First-principles data

vdW-DF2 predicts that Pd3Cu (space group Pm-3m, cubic) has a volume of 16.1 Å³ per atom.
r2SCAN predicts that V2Mn3Al (space group P4/mmm, tetragonal) (remark: doubtful) has an energy of formation of -0.30 eV per atom.